DFT results

* Sc2Cu4As5 in No. 139: r2SCAN shear modulus 44.6 GPa, Young's modulus 117 GPa, Poisson ratio 0.31, density 6.60 g/cm³, hydrostatic bulk modulus 103 GPa, universal anisotropy index 0.34